We ran r2SCAN on Ru2Zn2Ge (space group P4/mbm) and found that its free-carrier plasma frequency is 2.66 eV, its v_F,rms is 2.77 ×10⁵ m/s, its bulk resistivity × electron mean free path is 23.0 ×10⁻¹⁶ Ω m², its lowest free-carrier plasma energy is 1.96 eV, its ħω_p (max) is 3.68 eV and its product of bulk resistivity and mean free path (ρ_0λ) along the optimal axis is 13.5 ×10⁻¹⁶ Ω m².
We ran r2SCAN on AgBiZnO4 (space group No. 74) and found that its free-carrier plasma frequency is 0.52 eV, its v_F,rms is 1.46 ×10⁵ m/s, its bulk resistivity × electron mean free path is 378 ×10⁻¹⁶ Ω m², its lowest free-carrier plasma energy is 0.45 eV, its ħω_p (max) is 0.58 eV and its product of bulk resistivity and mean free path (ρ_0λ) along the optimal axis is 337 ×10⁻¹⁶ Ω m².
We ran r2SCAN+rVV10 on NbVSe5 (space group No. 11) and found that its free-carrier plasma frequency is 1.69 eV, its v_F,rms is 2.75 ×10⁵ m/s, its bulk resistivity × electron mean free path is 53.6 ×10⁻¹⁶ Ω m², its lowest free-carrier plasma energy is 0.30 eV, its ħω_p (max) is 2.80 eV and its product of bulk resistivity and mean free path (ρ_0λ) along the optimal axis is 19.5 ×10⁻¹⁶ Ω m².
When NiPt3Ag2 (space group No. 164) is calculated with r2SCAN, the free-carrier plasma frequency is 6.77 eV, the v_F,rms is 7.04 ×10⁵ m/s, the bulk resistivity × electron mean free path is 8.15 ×10⁻¹⁶ Ω m², the lowest free-carrier plasma energy is 5.29 eV, the ħω_p (max) is 7.40 eV and the product of bulk resistivity and mean free path (ρ_0λ) along the optimal axis is 6.79 ×10⁻¹⁶ Ω m².
When Mg2Co2Ga (space group Immm) is calculated with r2SCAN, the free-carrier plasma frequency is 4.15 eV, the v_F,rms is 5.06 ×10⁵ m/s, the bulk resistivity × electron mean free path is 16.4 ×10⁻¹⁶ Ω m², the lowest free-carrier plasma energy is 2.27 eV, the ħω_p (max) is 6.04 eV and the product of bulk resistivity and mean free path (ρ_0λ) along the optimal axis is 9.00 ×10⁻¹⁶ Ω m².
When Pd3In2Se2 (space group No. 166) is calculated with r2SCAN, the free-carrier plasma frequency is 2.89 eV, the v_F,rms is 3.80 ×10⁵ m/s, the bulk resistivity × electron mean free path is 26.5 ×10⁻¹⁶ Ω m², the lowest free-carrier plasma energy is 2.74 eV, the ħω_p (max) is 2.96 eV and the product of bulk resistivity and mean free path (ρ_0λ) along the optimal axis is 26.0 ×10⁻¹⁶ Ω m².
When Cs2KZnF6 (space group No. 225) is calculated with r2SCAN, the free-carrier plasma frequency is 0.87 eV, the v_F,rms is 0.75 ×10⁵ m/s, the bulk resistivity × electron mean free path is 51.6 ×10⁻¹⁶ Ω m² and the spin polarization of the current is -100 %.
We ran r2SCAN on LaNi4Al (space group P-6m2) and found that its free-carrier plasma frequency is 3.52 eV, its v_F,rms is 3.46 ×10⁵ m/s, its bulk resistivity × electron mean free path is 14.8 ×10⁻¹⁶ Ω m², its lowest free-carrier plasma energy is 2.83 eV, its ħω_p (max) is 4.59 eV and its product of bulk resistivity and mean free path (ρ_0λ) along the optimal axis is 8.89 ×10⁻¹⁶ Ω m².
We ran r2SCAN+rVV10 on RbTlPSe4 (space group No. 11) and found that its free-carrier plasma frequency is 2.67 eV, its v_F,rms is 3.59 ×10⁵ m/s, its bulk resistivity × electron mean free path is 37.5 ×10⁻¹⁶ Ω m², its lowest free-carrier plasma energy is 0.40 eV, its ħω_p (max) is 4.55 eV and its product of bulk resistivity and mean free path (ρ_0λ) along the optimal axis is 14.4 ×10⁻¹⁶ Ω m².
We ran r2SCAN on Co2Rh4Ir3 (space group C2/m) and found that its free-carrier plasma frequency is 3.58 eV, its v_F,rms is 2.59 ×10⁵ m/s, its bulk resistivity × electron mean free path is 11.1 ×10⁻¹⁶ Ω m², its lowest free-carrier plasma energy is 3.24 eV, its ħω_p (max) is 3.95 eV and its product of bulk resistivity and mean free path (ρ_0λ) along the optimal axis is 9.30 ×10⁻¹⁶ Ω m².
When FeNi4 (space group Immm) is calculated with r2SCAN, the free-carrier plasma frequency is 6.52 eV, the v_F,rms is 4.21 ×10⁵ m/s, the bulk resistivity × electron mean free path is 7.36 ×10⁻¹⁶ Ω m², the lowest free-carrier plasma energy is 6.00 eV, the ħω_p (max) is 7.42 eV and the product of bulk resistivity and mean free path (ρ_0λ) along the optimal axis is 4.71 ×10⁻¹⁶ Ω m².
When CuAlTiS4 (space group No. 74) is calculated with r2SCAN, the free-carrier plasma frequency is 0.39 eV, the v_F,rms is 1.98 ×10⁵ m/s, the bulk resistivity × electron mean free path is 690 ×10⁻¹⁶ Ω m², the lowest free-carrier plasma energy is 0.32 eV, the ħω_p (max) is 0.45 eV and the product of bulk resistivity and mean free path (ρ_0λ) along the optimal axis is 528 ×10⁻¹⁶ Ω m².
When Sr5Pt2Ag2 (space group No. 64) is calculated with r2SCAN, the free-carrier plasma frequency is 2.27 eV, the v_F,rms is 3.55 ×10⁵ m/s, the bulk resistivity × electron mean free path is 37.9 ×10⁻¹⁶ Ω m², the lowest free-carrier plasma energy is 2.03 eV, the ħω_p (max) is 2.49 eV and the product of bulk resistivity and mean free path (ρ_0λ) along the optimal axis is 33.8 ×10⁻¹⁶ Ω m².
We ran r2SCAN on Y2Au5Ga3 (space group No. 36) and found that its free-carrier plasma frequency is 3.36 eV, its v_F,rms is 4.50 ×10⁵ m/s, its bulk resistivity × electron mean free path is 21.4 ×10⁻¹⁶ Ω m², its lowest free-carrier plasma energy is 2.34 eV, its ħω_p (max) is 4.13 eV and its product of bulk resistivity and mean free path (ρ_0λ) along the optimal axis is 14.5 ×10⁻¹⁶ Ω m².
When CaLa2Au2 (space group No. 127) is calculated with r2SCAN, the free-carrier plasma frequency is 2.96 eV, the v_F,rms is 2.77 ×10⁵ m/s, the bulk resistivity × electron mean free path is 17.5 ×10⁻¹⁶ Ω m², the lowest free-carrier plasma energy is 2.94 eV, the ħω_p (max) is 2.98 eV and the product of bulk resistivity and mean free path (ρ_0λ) along the optimal axis is 17.5 ×10⁻¹⁶ Ω m².
When Bi5S8 (space group No. 216) is calculated with r2SCAN+rVV10, the free-carrier plasma frequency is 0.57 eV, the v_F,rms is 1.25 ×10⁵ m/s, the bulk resistivity × electron mean free path is 250 ×10⁻¹⁶ Ω m² and the spin polarization of the current is -63 %.
When Sc4RhPd3 (space group No. 123) is calculated with r2SCAN, the free-carrier plasma frequency is 5.60 eV, the v_F,rms is 6.03 ×10⁵ m/s, the bulk resistivity × electron mean free path is 10.0 ×10⁻¹⁶ Ω m², the lowest free-carrier plasma energy is 5.44 eV, the ħω_p (max) is 5.89 eV and the product of bulk resistivity and mean free path (ρ_0λ) along the optimal axis is 9.70 ×10⁻¹⁶ Ω m².
We ran r2SCAN on Y2PtGa (space group No. 123) and found that its free-carrier plasma frequency is 4.30 eV, its v_F,rms is 5.98 ×10⁵ m/s, its bulk resistivity × electron mean free path is 16.9 ×10⁻¹⁶ Ω m², its lowest free-carrier plasma energy is 3.52 eV, its ħω_p (max) is 4.64 eV and its product of bulk resistivity and mean free path (ρ_0λ) along the optimal axis is 14.6 ×10⁻¹⁶ Ω m².
We ran r2SCAN on Ta5AlP2 (space group No. 140) and found that its free-carrier plasma frequency is 4.23 eV, its v_F,rms is 4.95 ×10⁵ m/s, its bulk resistivity × electron mean free path is 14.4 ×10⁻¹⁶ Ω m², its lowest free-carrier plasma energy is 4.16 eV, its ħω_p (max) is 4.37 eV and its product of bulk resistivity and mean free path (ρ_0λ) along the optimal axis is 13.7 ×10⁻¹⁶ Ω m².
We ran r2SCAN on In7Ga2Bi2 (space group No. 12) and found that its free-carrier plasma frequency is 6.27 eV, its v_F,rms is 9.59 ×10⁵ m/s, its bulk resistivity × electron mean free path is 12.7 ×10⁻¹⁶ Ω m², its lowest free-carrier plasma energy is 5.59 eV, its ħω_p (max) is 6.86 eV and its product of bulk resistivity and mean free path (ρ_0λ) along the optimal axis is 11.1 ×10⁻¹⁶ Ω m².
When Hg2TaF6 (space group No. 65) is calculated with r2SCAN+rVV10, the free-carrier plasma frequency is 3.40 eV, the v_F,rms is 12.6 ×10⁵ m/s, the bulk resistivity × electron mean free path is 53.6 ×10⁻¹⁶ Ω m², the lowest free-carrier plasma energy is 0.27 eV, the ħω_p (max) is 5.87 eV and the product of bulk resistivity and mean free path (ρ_0λ) along the optimal axis is 17.9 ×10⁻¹⁶ Ω m².
We ran r2SCAN on Cu6ZnSi (space group No. 187) and found that its free-carrier plasma frequency is 6.96 eV, its v_F,rms is 8.73 ×10⁵ m/s, its bulk resistivity × electron mean free path is 9.37 ×10⁻¹⁶ Ω m², its lowest free-carrier plasma energy is 6.37 eV, its ħω_p (max) is 8.00 eV and its product of bulk resistivity and mean free path (ρ_0λ) along the optimal axis is 7.19 ×10⁻¹⁶ Ω m².
We ran r2SCAN on Zr2PdGa8 (space group No. 123) and found that its free-carrier plasma frequency is 4.88 eV, its v_F,rms is 7.60 ×10⁵ m/s, its bulk resistivity × electron mean free path is 16.4 ×10⁻¹⁶ Ω m², its lowest free-carrier plasma energy is 3.36 eV, its ħω_p (max) is 5.49 eV and its product of bulk resistivity and mean free path (ρ_0λ) along the optimal axis is 13.3 ×10⁻¹⁶ Ω m².
We ran r2SCAN on Nb5Ga2Ge (space group No. 140) and found that its free-carrier plasma frequency is 2.95 eV, its v_F,rms is 2.71 ×10⁵ m/s, its bulk resistivity × electron mean free path is 17.1 ×10⁻¹⁶ Ω m², its lowest free-carrier plasma energy is 2.33 eV, its ħω_p (max) is 3.92 eV and its product of bulk resistivity and mean free path (ρ_0λ) along the optimal axis is 10.8 ×10⁻¹⁶ Ω m².
We ran r2SCAN on SrPd7Sn2P2 (space group No. 12) and found that its free-carrier plasma frequency is 3.94 eV, its v_F,rms is 5.34 ×10⁵ m/s, its bulk resistivity × electron mean free path is 17.7 ×10⁻¹⁶ Ω m², its lowest free-carrier plasma energy is 2.70 eV, its ħω_p (max) is 4.52 eV and its product of bulk resistivity and mean free path (ρ_0λ) along the optimal axis is 13.4 ×10⁻¹⁶ Ω m².
We ran r2SCAN on Nb2Mn3Si (space group P63/mmc) and found that its free-carrier plasma frequency is 2.60 eV, its v_F,rms is 1.98 ×10⁵ m/s, its bulk resistivity × electron mean free path is 15.9 ×10⁻¹⁶ Ω m², its lowest free-carrier plasma energy is 2.52 eV, its ħω_p (max) is 2.64 eV and its product of bulk resistivity and mean free path (ρ_0λ) along the optimal axis is 15.6 ×10⁻¹⁶ Ω m².
When CaIrGa5 (space group P4/mmm) is calculated with r2SCAN, the free-carrier plasma frequency is 4.91 eV, the v_F,rms is 7.82 ×10⁵ m/s, the bulk resistivity × electron mean free path is 16.8 ×10⁻¹⁶ Ω m², the lowest free-carrier plasma energy is 4.67 eV, the ħω_p (max) is 5.02 eV and the product of bulk resistivity and mean free path (ρ_0λ) along the optimal axis is 15.6 ×10⁻¹⁶ Ω m².
When TaRuRhPd (space group Pmmm) is calculated with r2SCAN, the free-carrier plasma frequency is 5.30 eV, the v_F,rms is 4.99 ×10⁵ m/s, the bulk resistivity × electron mean free path is 9.46 ×10⁻¹⁶ Ω m², the lowest free-carrier plasma energy is 4.67 eV, the ħω_p (max) is 6.00 eV and the product of bulk resistivity and mean free path (ρ_0λ) along the optimal axis is 7.41 ×10⁻¹⁶ Ω m².
When Bi2MgCrO6 (space group No. 2) is calculated with r2SCAN+U, the free-carrier plasma frequency is 0.49 eV, the v_F,rms is 1.30 ×10⁵ m/s, the bulk resistivity × electron mean free path is 279 ×10⁻¹⁶ Ω m², the lowest free-carrier plasma energy is 0.39 eV, the ħω_p (max) is 0.60 eV and the product of bulk resistivity and mean free path (ρ_0λ) along the optimal axis is 197 ×10⁻¹⁶ Ω m².
When Y4SnAsSe2 (space group No. 10) is calculated with r2SCAN+rVV10, the free-carrier plasma frequency is 3.64 eV, the v_F,rms is 7.27 ×10⁵ m/s, the bulk resistivity × electron mean free path is 27.1 ×10⁻¹⁶ Ω m², the lowest free-carrier plasma energy is 3.61 eV, the ħω_p (max) is 3.70 eV and the product of bulk resistivity and mean free path (ρ_0λ) along the optimal axis is 26.6 ×10⁻¹⁶ Ω m².
We ran r2SCAN on Cu5ZnGa2 (space group No. 139) and found that its free-carrier plasma frequency is 8.06 eV, its v_F,rms is 11.8 ×10⁵ m/s, its bulk resistivity × electron mean free path is 9.17 ×10⁻¹⁶ Ω m², its lowest free-carrier plasma energy is 7.50 eV, its ħω_p (max) is 8.32 eV and its product of bulk resistivity and mean free path (ρ_0λ) along the optimal axis is 8.57 ×10⁻¹⁶ Ω m².
We ran r2SCAN on MnPt6Ge (space group No. 123) and found that its free-carrier plasma frequency is 3.72 eV, its v_F,rms is 3.44 ×10⁵ m/s, its bulk resistivity × electron mean free path is 13.1 ×10⁻¹⁶ Ω m², its lowest free-carrier plasma energy is 3.21 eV, its ħω_p (max) is 3.95 eV and its product of bulk resistivity and mean free path (ρ_0λ) along the optimal axis is 11.8 ×10⁻¹⁶ Ω m².